At the transition-state theory on optB88-vdW//r2SCAN+rVV10 level, the reaction Mo(PhEt)2 → C16H19Mo* + H* (by C-H scission; Mo(PhEt)2 = bis(ethylbenzene)molybdenum) at a full inhibitor layer of (dimethylamino)trimethylsilane (bound by SiMe3(NMe2) → SiC5H14N* + ½ H2; 2.0 per nm²), less one molecule per cell, on clean (110) facet of W (cell footprint 1.48 nm², gas pressure set to 10 Pa) (remark: not checked against measurements; a structure isn't fully relaxed; with estimated vibrations) shows a log10 of the net rate per site in s⁻¹, ignoring competing reactions (150 °C) of 4.2, a log10 of the net rate per site in s⁻¹, ignoring competing reactions (250 °C) of 4.1 and a log10 of the net rate per site in s⁻¹, ignoring competing reactions (350 °C) of 4.1.

At the transition-state theory on r2SCAN+rVV10 level, the reaction N-H* + RuCpEt(CO)2 → N-RuEt(CO)2* + CpH (RuCpEt(CO)2 = dicarbonyl(cyclopentadienyl)(ethyl)ruthenium) at a full inhibitor layer of acetylacetone (enol) (bound by Hacac + NH2* → C5H7O2* + NH3; 3.4 per nm²) on amorphous Si3N4 surface with 4.3 NH2 nm⁻² and 4.3 NH nm⁻² (cell footprint 1.16 nm², gas pressure set to 10 Pa) (remark: not checked against measurements; from a constrained structure, not a true saddle; its edge-sharing tetrahedra may be unusually reactive; one patch of a glass that a learned potential made; the final products' energy is unknown; the slab has a lower form; with estimated vibrations) shows a log10 of the net rate per site in s⁻¹, ignoring competing reactions (150 °C) of -60.1, a log10 of the net rate per site in s⁻¹, ignoring competing reactions (250 °C) of -49.0 and a log10 of the net rate per site in s⁻¹, ignoring competing reactions (350 °C) of -41.4.

According to transition-state theory on optB88-vdW//r2SCAN+rVV10, the reaction MoCl5 → MoCl4* + Cl* at a full inhibitor layer of isopropanol (bound by iPrOH → C3H7O* + ½ H2; 3.9 per nm²), less one molecule per cell, on clean (110) facet of Mo (cell footprint 1.54 nm², gas pressure set to 10 Pa) (remark: not checked against measurements; an unconfirmed saddle; other bonds change too; the inhibitors move aside, over an unknown barrier; with estimated vibrations) has a log10 of the net rate per site in s⁻¹, ignoring competing reactions (250 °C) of 4.1, a log10 of the net rate per site in s⁻¹, ignoring competing reactions (400 °C) of 4.1 and a log10 of the net rate per site in s⁻¹, ignoring competing reactions (550 °C) of 4.0.

At the transition-state theory on optB88-vdW//r2SCAN+rVV10 level, the reaction [C6H6N]* + GaMe3 → Me* + [C6H6N]GaMe2 (GaMe3 = trimethylgallium) at a full inhibitor layer of aniline (bound by aniline + OH* → C6H6N* + H2O; 4.5 per nm²) on a-Al2O3 (7.2 OH/nm²) (cell footprint 1.11 nm², gas pressure set to 10 Pa) (remark: not checked against measurements; from a constrained structure, not a true saddle; one patch of a glass that a learned potential made; the slab has a lower form; with estimated vibrations) shows a log10 of the net rate per site in s⁻¹, ignoring competing reactions (150 °C) of -26.8, a log10 of the net rate per site in s⁻¹, ignoring competing reactions (250 °C) of -22.4 and a log10 of the net rate per site in s⁻¹, ignoring competing reactions (350 °C) of -19.3.

At the transition-state theory on optB88-vdW//r2SCAN+rVV10 level, the reaction O-[C3H9Si]* + Hf(NEtMe)4 → O-Hf(NEtMe)3* + [C3H9Si]NEtMe (Hf(NEtMe)4 = tetrakis(ethylmethylamido)hafnium) at a full inhibitor layer of (dimethylamino)trimethylsilane (bound by SiMe3(NMe2) + H* → SiC3H9* + C2H7N; 2.5 per nm²), less one molecule per cell, on amorphous HfO2 with 6.7 OH per nm² (1.19 nm² cell, gas at 10 Pa) (remark: not checked against measurements; crowded by its periodic images; one patch of a glass that a learned potential made; other bonds change too; with estimated vibrations) shows a log10 of the net rate per site in s⁻¹, ignoring competing reactions (150 °C) of -8.3, a log10 of the net rate per site in s⁻¹, ignoring competing reactions (250 °C) of -7.5 and a log10 of the net rate per site in s⁻¹, ignoring competing reactions (350 °C) of -7.7.

According to transition-state theory on r2SCAN+rVV10, the reaction HexSH → SH* + C6H13* (HexSH = hexanethiol) on bare (100) face of TiN (cell footprint 1.16 nm², gas pressure set to 10 Pa) (remark: this method missed its lab check on sticking probabilities; crowded by its periodic images; the product can fall back, so it assumes a further step that takes 1 s; with estimated vibrations) has a log10 of the net rate per site in s⁻¹, ignoring competing reactions (150 °C) of 1.8, a log10 of the net rate per site in s⁻¹, ignoring competing reactions (250 °C) of 1.6, a log10 of the net rate per site in s⁻¹, ignoring competing reactions (350 °C) of 0.8 and a log10 of the net rate per site in s⁻¹, ignoring competing reactions (450 °C) of -1.0.

According to transition-state theory on rev-vdW-DF2//r2SCAN+rVV10, the reaction [C5H9O2]* + HfCl4 → Cl* + [C5H9O2]HfCl3 at a full inhibitor layer of pivalic acid (bound by tBuCOOH + OH* → C5H9O2* + H2O; 2.8 per nm²), less one molecule per cell, on a-SiO2 (4.1 OH/nm²) (cell footprint 1.45 nm², gas pressure set to 10 Pa) (remark: not checked against measurements; one patch of a glass that a learned potential made; the slab has a lower form; with estimated vibrations) has a log10 of the net rate per site in s⁻¹, ignoring competing reactions (150 °C) of -6.7, a log10 of the net rate per site in s⁻¹, ignoring competing reactions (250 °C) of -5.5 and a log10 of the net rate per site in s⁻¹, ignoring competing reactions (350 °C) of -4.7.

At the transition-state theory on optB88-vdW//r2SCAN+rVV10 level, the reaction Hf(NMe2)4 → C8H23HfN4* + H* (by C-H scission; Hf(NMe2)4 = tetrakis(dimethylamido)hafnium) at a full inhibitor layer of hexafluoroacetylacetone (enol) (bound by Hhfac → C5HO2F6* + ½ H2; 2.7 per nm²), less one molecule per cell, on bare Cu(111) (1.48 nm² cell, gas at 10 Pa) (remark: not checked against measurements; a product has no bond to the surface, and might desorb; an unconfirmed saddle; assumes that the H is carried off; the inhibitors move aside, over an unknown barrier; with estimated vibrations) shows a log10 of the net rate per site in s⁻¹, ignoring competing reactions (150 °C) of 3.6, a log10 of the net rate per site in s⁻¹, ignoring competing reactions (250 °C) of 2.0 and a log10 of the net rate per site in s⁻¹, ignoring competing reactions (350 °C) of 0.9.

According to transition-state theory on rev-vdW-DF2//r2SCAN+rVV10, the reaction Hf(OiPr)4 → C12H27HfO4* + H* (by C-H scission; Hf(OiPr)4 = tetraisopropoxohafnium) at a full inhibitor layer of (dimethylamino)trimethylsilane (bound by SiMe3(NMe2) → SiC5H14N* + ½ H2; 1.9 per nm²) on bare Ru(0001) (1.57 nm² cell, gas at 10 Pa) (remark: not checked against measurements; an unconfirmed saddle; assumes that the H is carried off; the inhibitors move aside, over an unknown barrier; with estimated vibrations) has a log10 of the net rate per site in s⁻¹, ignoring competing reactions (150 °C) of -5.4, a log10 of the net rate per site in s⁻¹, ignoring competing reactions (250 °C) of -5.3 and a log10 of the net rate per site in s⁻¹, ignoring competing reactions (350 °C) of -5.2.

According to transition-state theory on optB88-vdW//r2SCAN+rVV10, the reaction N-H* + SnCl4 → N-SnCl3* + HCl on amorphous Si2N2O surface model with NH2, OH and NH groups at respective areal densities of 1.7, 3.4 and 3.4 nm⁻² (cell footprint 1.18 nm², gas pressure set to 10 Pa) (remark: r2SCAN+rVV10 missed its lab check on sticking probabilities; a higher saddle may lie on the way; an upper limit; its edge-sharing tetrahedra may be unusually reactive; one patch of a glass that a learned potential made; the slab has a lower form) has a log10 of the net rate per site in s⁻¹, ignoring competing reactions (150 °C) of 2.6, a log10 of the net rate per site in s⁻¹, ignoring competing reactions (250 °C) of 2.5, a log10 of the net rate per site in s⁻¹, ignoring competing reactions (350 °C) of 2.0 and a log10 of the net rate per site in s⁻¹, ignoring competing reactions (450 °C) of 1.6.

According to transition-state theory on HSE06-D3(BJ)//r2SCAN+rVV10, the reaction Hf(MeCp)2Me(OMe) → Hf(MeCp)2(OMe)* + Me* (opening one of the surface's Si-Si bonds; Hf(MeCp)2Me(OMe) = methoxo(methyl)bis(methylcyclopentadienyl)hafnium) on H-terminated Si(100)-(2×1), one H per surface dimer atom (cell footprint 1.18 nm², gas pressure set to 10 Pa) (remark: r2SCAN+rVV10 missed its lab check on sticking probabilities; from a constrained structure, not a true saddle; the product can fall back, so it assumes a further step that takes 1 s; with estimated vibrations) has a log10 of the net rate per site in s⁻¹, ignoring competing reactions (150 °C) of -9.2, a log10 of the net rate per site in s⁻¹, ignoring competing reactions (250 °C) of -7.8, a log10 of the net rate per site in s⁻¹, ignoring competing reactions (350 °C) of -7.8 and a log10 of the net rate per site in s⁻¹, ignoring competing reactions (450 °C) of -8.7.

According to transition-state theory on HSE06-D3(BJ)//r2SCAN+rVV10, the reaction [C5H7O2]* + Ru(tmm)(CO)3 → [C5H7O2]Ru(tmm)(CO)2* + CO (Ru(tmm)(CO)3 = tricarbonyl(trimethylenemethane)ruthenium) at a full inhibitor layer of acetylacetone (enol) (bound by Hacac + OH* → C5H7O2* + H2O; 3.0 per nm²), less one molecule per cell, on hydroxylated m-ZrO2(-111) with 4.5 bridging OH/nm² (cell footprint 1.33 nm², gas pressure set to 10 Pa) (remark: not checked against measurements; from a constrained structure, not a true saddle; the reference layer relaxed to a lower form; with estimated vibrations) has a log10 of the net rate per site in s⁻¹, ignoring competing reactions (150 °C) of -20.8, a log10 of the net rate per site in s⁻¹, ignoring competing reactions (250 °C) of -16.9 and a log10 of the net rate per site in s⁻¹, ignoring competing reactions (350 °C) of -14.3.

At the transition-state theory on optB88-vdW//r2SCAN+rVV10 level, the reaction Ru(EtCp)2 → C14H17Ru* + H* (by C-H scission; Ru(EtCp)2 = bis(ethylcyclopentadienyl)ruthenium) at a full inhibitor layer of acetic acid (bound by AcOH + OH* → C2H3O2* + H2O; 5.6 per nm²) on Cu2O(100) with 5.6 bridging OH per nm² (a model of copper's native oxide) (1.43 nm² cell, gas at 10 Pa) (remark: not checked against measurements; a higher saddle may lie on the way; other bonds change too; the product can fall back, so it assumes a further step that takes 1 s; with estimated vibrations) shows a log10 of the net rate per site in s⁻¹, ignoring competing reactions (150 °C) of -32.5, a log10 of the net rate per site in s⁻¹, ignoring competing reactions (250 °C) of -28.9 and a log10 of the net rate per site in s⁻¹, ignoring competing reactions (350 °C) of -26.5.

According to transition-state theory on r2SCAN+rVV10, the reaction O-H* + Hf(NMe2)4 → O-Hf(NMe2)3* + HNMe2 (Hf(NMe2)4 = tetrakis(dimethylamido)hafnium) at a full inhibitor layer of (dimethylamino)trimethylsilane (bound by SiMe3(NMe2) + H* → SiC3H9* + C2H7N; 2.7 per nm²), less one molecule per cell, on W native oxide, modeled as a-WO3 with 4.1 OH/nm² (cell footprint 1.46 nm², gas pressure set to 10 Pa) (remark: not checked against measurements; from a constrained structure, not a true saddle; may be too low, as electrons probably enter the slab's coarsely sampled conduction band; one patch of a glass that a learned potential made; the top may be a constrained point on the way into the layer; with estimated vibrations) has a log10 of the net rate per site in s⁻¹, ignoring competing reactions (150 °C) of -14.1, a log10 of the net rate per site in s⁻¹, ignoring competing reactions (250 °C) of -12.5 and a log10 of the net rate per site in s⁻¹, ignoring competing reactions (350 °C) of -11.4.